We ran RPBE at r²SCAN's lattice on silicon replacing indium adjacent to titanium replacing indium (Si_In–Ti_In) in bixbyite In2O3 (charge +2, C1 symmetry, local vibrational mode: the 2nd highest of 5 found about its light atoms, mainly a stretch of O-Si) (remark: its lab check passed, but had no case like this) and found that its harmonic wavenumber ν̃ is 736 cm^-1.
When InAs (#216) (in biaxial tension in (110), equal strains in the plane, free along its normal) is calculated with DFT (r2SCAN), the bond distance r_In–As (bond with the largest elongation, ε_biaxial = 22%) is 3.227 angstrom.
We ran hybrid DFT (HSE06) on lanthanum replacing hafnium adjacent to sulfur replacing oxygen (La_Hf–S_O) in baddeleyite-type HfO2 (in its lowest form at each charge) (remark: not checked against measurements) and found that its lowest eigenvalue of the elastic dipole tensor in charge state +1, with the Fermi level at the VBM (positive for lattice expansion) is 16.8 eV, its median eigenvalue of Pij for q = +1 and EF = Ev (positive = lattice expansion) is 31.6 eV and its elastic dipole tensor, max. principal value (q = +1, EF at VBM, > 0 for expansion) is 37.1 eV.
We ran rev-vdW-DF2 on the reaction Si2H6* → SiH3SiH2* + H* on Si-terminated CoSi2(111) precovered with 2.7 Me-amd per nm² (1.49 nm² cell, Me-amd: N,N'-dimethylacetamidinate) (remark: this method missed its lab check on clean surfaces' barriers; the layer has a lower arrangement that the search missed) and found that its activation energy (Ea) relative to the adsorbed reactant state is 0.83 eV and its transition-state level on the energy profile, with the gas-phase reactant as zero is 0.20 eV.
When a Zn atom (bonded to 4 O; 3.23 Å from the defect) at interstitial H (charge +1; as a hydroxyl; nearest metals In at 2.5 Å, In at 2.7 Å, In at 2.8 Å, Zn at 2.9 Å and Zn at 3.1 Å) in amorphous phase of In-Ga-Zn-O with 2:1:3 cation stoichiometry is calculated with DFT (r2SCAN) (remark: not checked against measurements; a learned potential made the glass; without the cell's charged background, about 0.2 eV higher per unit of positive charge; with the core hole its sign may differ), the Zn 1s binding energy shift without final-state effects, relative to the Zn average in the defect-free film is -0.04 eV and the Zn 1s binding energy shift without final-state effects, relative to the same atom in the absence of the defect is 0.04 eV.
We ran r²SCAN on HSE06 geometries on lithium replacing gallium adjacent to sulfur replacing oxygen (Li_Ga–S_O) in beta-Ga2O3 (#12) (charge +1, spin 1/2, on the Ga site with 4 O at a mean 1.84 Å and the O site with 3 Ga at a mean 1.91 Å, about C1 symmetry, nucleus: Ga with 5 O at 1.93 to 2.07 Å and 1 S at 2.38 Å, 2.38 Å from the atom with the most spin) (remark: this charge is never the stable one) and found that its ∫(ρ↑ − ρ↓) dV over the atom's Voronoi cell is -0.005 electrons.
We ran DFT (r2SCAN) on F trapped at a vacancy in Au (Fm-3m) (F next to 12 Au, including the vacancy's formation, F taken from F2 gas) (remark: not checked against measurements; it has a very soft mode at the vacancy, so its vibrations are rough) and found that its heat of solution with zero-point correction is -1.15 eV.
We ran DFT (r2SCAN) on an H atom (neighbours Ga at 1.55 Å (which has 3 O), Zn at 2.23 Å (4 O); nearest O at 2.40 and 2.64 Å) at an O vacancy holding one H (charge -1; as H on metal; the missing O was bonded to 3 Ga and 1 Zn; nearest metals Ga at 1.6 Å, Ga at 1.7 Å, Ga at 2.3 Å, Zn at 2.6 Å and Ga at 3.4 Å) in amorphous Ga-Zn-O with Ga:Zn = 5:1 (remark: such values missed their lab check, which had only other elements; a learned potential made the glass; metals trap two of the electrons) and found that its ²H quadrupolar coupling constant (C_Q) is 0.085 MHz and its EFG asymmetry parameter η is 0.06.